DFT results

Zr-doped o-HfO2 (Pca2₁) at 75% of the cation sites, with the dopants layered in successive adjacent cation planes perpendicular to b (mechanically free Zr24Hf8O64 cell, single-domain switching, spacer layers turning polar and polar layers nonpolar) was studied in HSE06 on r2SCAN+rVV10 geometries (remark: not checked against measurements; may be too low, as this method's own top may lie elsewhere; another path to the same state is lower), where its switching barrier E_b equals 51.8 meV per formula unit.
Within r2SCAN+rVV10, wz-GaN with a cation-site La concentration of 8.33% (film orientation (0001), +1% biaxial strain, single quasi-random Ga44La4N48 supercell, lowest unconstrained path located for switching 48 formula units) (remark: not checked against measurements) is found to have a switching barrier E_b of 86.3 meV per formula unit.
polar orthorhombic (Pca21) ZrO2 with Sc on 6.25% of the cation sites and compensating vacancies on 1.56% of the O sites ((111) film at -2% biaxial strain, one quasi-random Zr30Sc2O63 cell, uniform polarization reversal through the tetragonal structure) was studied in r2SCAN meta-GGA (remark: not checked against measurements; probably an upper bound), where its switching barrier E_b equals 23.0 meV per formula unit.
Within RPA@r2SCAN on r2SCAN+rVV10 geometries, polar orthorhombic (Pca21) ZrO2 (stress-free, uniform polarization reversal through the tetragonal structure) (remark: not checked against measurements) is found to have a switching barrier E_b of 45.6 meV per formula unit.
Within r2SCAN meta-GGA, w-Al0.75Sc0.25N:(Hf,C) with Hf substituting 8.33% of cations and C substituting 8.33% of anions (unstressed, one Al32Sc12Hf4C4N44 SQS, +P to −P along the lowest unconstrained path located, 48 f.u. switched) (remark: not checked against measurements) is found to have a switching barrier E_b of 61.9 meV per formula unit.
Within r2SCAN meta-GGA, wurtzite AlN alloyed with Zn and Ta at 8.33% and 4.17% of the cation sites, respectively (fully relaxed, one Al42Zn4Ta2N48 SQS, uniform switching through the layered hexagonal (P6_3/mmc) structure) (remark: not checked against measurements) is found to have a switching barrier E_b of 220.8 meV per formula unit, a ΔE(reversed − initial), same dopant site occupancy of 1.9 meV per formula unit and a ½ΔP on switching, c-axis component of 132.0 μC cm⁻².
polar orthorhombic (Pca21) ZrO2 with Ge on 12.5% of the cation sites, with the dopants filling adjacent cation planes in turn, normal to the polar phase's a axis (stress-free, Zr28Ge4O64 cell, lowest unconstrained path found for polarization reversal in 32 formula units) was studied in DFT-LDA (remark: not checked against measurements), where its switching barrier E_b equals 10.6 meV per formula unit.
Ca-substituted polar orthorhombic ZrO2 with Ca on 3.12% of cation sites and 1.56% of the O sites vacant to compensate it (0% biaxially strained (111) film, disorder represented by a single Zr31CaO63 SQS, concerted polarization flip, polar and spacer layers exchanging roles) was studied in r2SCAN meta-GGA (remark: not checked against measurements), where its switching barrier E_b equals 40.4 meV per formula unit, its ΔE(reversed − initial), same dopant site occupancy equals 17.8 meV per formula unit and its ½ΔP on switching, c-axis component equals 47.2 μC cm⁻².